Calculations on a Ga atom (bonded to 4 O; 3.96 Å from the defect) at an O vacancy holding two H (charge 0; as two H on metals; the missing O was bonded to 2 Ga and 2 Zn; nearest metals Ga at 1.8 Å, Zn at 2.1 Å, Ga at 2.7 Å, Zn at 2.7 Å and Zn at 3.6 Å) in InGaZnO₄ in a low-density amorphous state at 5.24 g/cm³ with DFT (r2SCAN) (remark: not checked against measurements; a learned potential made the glass; includes a lasting rearrangement of the glass; with the core hole its sign may differ) yield an initial-state Ga 1s binding-energy shift (relative to its element's mean in the defect-free film) of -0.08 eV and an initial-state Ga 1s binding-energy shift (relative to the same atom without the defect) of -0.14 eV.